First-principles data

At the PBE level, ZrTi4N5 (I4/m) (+2.4% uniaxial strain along [100], other dimensions held) shows a nearest-neighbor distance averaged over all atoms of 2.119 Å, a smallest first-neighbour distance of titanium of 2.087 Å and a largest Ti–ligand distance in the first coordination shell of 2.248 Å.
At the PBEsol level, orthorhombic elemental selenium (Pmma) ((010) in-plane biaxial strain of +1.5%, no out-of-plane cell relaxation) shows a nearest-neighbor distance averaged over all atoms of 2.647 Å, a smallest first-neighbour distance of selenium of 2.647 Å and a largest Se–ligand distance in the first coordination shell of 3.100 Å.
According to PBEsol, tetragonal SnHfSr$_{2}$O$_{6}$ (P4/mmm) (fixed Sr$_{2}$TiSnO$_{6}$ cell) has a nearest-neighbor distance averaged over all atoms of 2.147 Å and an average Hf-site bond length (6 nearest neighbors) of 1.998 Å.
According to PBEsol, TiNb3Al2C2 (P3m1) (+2.4% biaxial strain in the (0001) plane, other dimensions held) has a nearest-neighbor distance averaged over all atoms of 2.351 Å, a smallest first-neighbour distance of niobium of 2.179 Å and a largest Nb–ligand distance in the first coordination shell of 2.200 Å.
According to PBEsol, monoclinic Si$_{3}$CO$_{8}$ (C2) ((001) in-plane biaxial strain of +1.5%, no out-of-plane cell relaxation) has a nearest-neighbor distance averaged over all atoms of 1.522 Å, a smallest first-neighbour distance of oxygen of 1.385 Å and a largest O–ligand distance in the first coordination shell of 1.621 Å.
At the PBE level, a sheet of BiSb5Te9 (+2% uniaxial strain along a shortest lattice vector, other dimensions held) shows a nearest-neighbor distance averaged over all atoms of 3.056 Å, a thickness excluding van der Waals radii of 7.417 Å, a smallest first-neighbour distance of tellurium of 2.996 Å and a largest Te–ligand distance in the first coordination shell of 3.263 Å.
According to LDA, a sheet of SbSBr has a nearest-neighbor distance averaged over all atoms of 2.738 Å, a thickness excluding van der Waals radii of 6.053 Å, an a of 3.913 Å, a b-axis length of 5.398 Å and an average Sb-site bond length (6 nearest neighbors) of 2.739 Å.
According to PBE, an ultrathin sheet of VW$_{2}$S$_{3}$Se$_{3}$ has a nearest-neighbor distance averaged over all atoms of 2.433 Å, a thickness excluding van der Waals radii of 3.448 Å, an a of 3.253 Å, a b-axis length of 16.95 Å and an average V-site bond length (6 nearest neighbors) of 2.439 Å.
At the PBEsol level, CaCl2 (Fm-3m) (+2.25% shear strain between [110] and [001]) shows a nearest-neighbor distance averaged over all atoms of 2.845 Å, a smallest first-neighbour distance of chlorine of 2.845 Å and a largest Cl–ligand distance in the first coordination shell of 2.892 Å.
At the r²SCAN level, O3-sodium chromium oxide (R$\bar{3}$m) (fixed NaMoO$_{2}$ cell) shows a nearest-neighbor distance averaged over all atoms of 2.105 Å and an average Cr-site bond length (6 nearest neighbors) of 1.991 Å.
According to PBE, tetragonal HfGeSi$_{2}$O$_{8}$ (I$\bar{4}$m2) (fixed HfSnSi$_{2}$O$_{8}$ cell) has a nearest-neighbor distance averaged over all atoms of 1.734 Å and an average Ge-site bond length (8 nearest neighbors) of 2.182 Å.
At the PBE+D3(BJ) level, Bi5SbSe4Te5 (Cm) (+2.4% biaxial strain in the (001) plane, other dimensions held) shows a nearest-neighbor distance averaged over all atoms of 2.985 Å, a smallest first-neighbour distance of antimony of 2.999 Å and a largest Sb–ligand distance in the first coordination shell of 3.209 Å.
According to r²SCAN, rhombohedral BiSnSbSe$_{4}$ (R3m) (uniaxial [0001] strain of +2%, laterally clamped) has a nearest-neighbor distance averaged over all atoms of 2.836 Å, a smallest first-neighbour distance of selenium of 2.796 Å and a largest Se–ligand distance in the first coordination shell of 3.640 Å.
According to PBEsol, beta-diplatinum silicide ((0001) in-plane biaxial strain of +2.4%, no out-of-plane cell relaxation) has a nearest-neighbor distance averaged over all atoms of 2.429 Å, a smallest first-neighbour distance of platinum of 2.397 Å and a largest Pt–ligand distance in the first coordination shell of 2.938 Å.
At the PBEsol level, rhombohedral ZrBaPI (R3m) ((10$\bar{1}$0) in-plane biaxial strain of -2.4%, no out-of-plane cell relaxation) shows a nearest-neighbor distance averaged over all atoms of 2.793 Å, a smallest first-neighbour distance of iodine of 3.046 Å and a largest I–ligand distance in the first coordination shell of 3.092 Å.
According to PBE, hexagonal SbTaC$_{2}$ (P6$_{3}$mc) has a nearest-neighbor distance averaged over all atoms of 2.109 Å, an a of 3.399 Å and an average Ta-site bond length (4 nearest neighbors) of 2.060 Å.